{"formula": "thermal ALD of ruthenium films on Ru(0001) from RuH2(PF3)4, with HCOOH as the second reactant", "case": "doses: 10 Pa for 2 s then 100 Pa for 10 s, with 5 s purges", "xc": "a mean-field microkinetic model on optB88-vdW//rev-vdW-DF2 (worse than guessing on published processes)", "remark": "this model missed its lab check; unlimited, CVD-like growth from an endless supply of gas; not yet steady", "net number of Ru atoms deposited per unit area per cycle at 100 °C [atoms/nm²]": 0.40}